Computed values

[Stillinger-Weber (force field)] orthorhombic Hg₂ZnTe₃ (space group Imm2) (remark: without LO-TO splitting): highest optical phonon frequency at Γ = 259 1/cm
[PET-OMat-S (machine-learned potential)] cubic IrIn (space group Pm3̄m), biaxial ε_∥ = +2%, (001) plane (remark: without LO-TO splitting): highest optical phonon frequency at Γ = 150 1/cm
[MACE-MPA-0 (machine-learned potential)] cubic Mo₆PtAl (space group Pm3̄) (remark: without LO-TO splitting): highest optical phonon frequency at Γ = 299 1/cm
[DFT-PBEsol] Sc2O2Te (space group I4/mmm) (remark: without LO-TO splitting): highest optical phonon frequency at Γ = 557 1/cm
[SevenNet-0+D3(BJ) (machine-learned potential)] orthorhombic ordered Cd₀.₂₅Zn₀.₅Hg₀.₂₅Se₀.₅Te₀.₅ (space group Cmm2) (remark: without LO-TO splitting): highest optical phonon frequency at Γ = 183 1/cm
[SevenNet-l3i5+D3(BJ) (machine-learned potential)] rhombohedral InGaO₃ (space group R3̄), biaxial ε_∥ = -1%, (0001) plane (remark: without LO-TO splitting): highest optical phonon frequency at Γ = 643 1/cm
[GFN1-xTB (tight binding)] CSi5N8 (space group I-4) (remark: without LO-TO splitting): highest optical phonon frequency at Γ = 829 1/cm
[MACE-MPA-0 (machine-learned potential)] cubic HfPt (space group Pm3̄m), with the lattice vectors of HfRu (remark: without LO-TO splitting): highest optical phonon frequency at Γ = 111 1/cm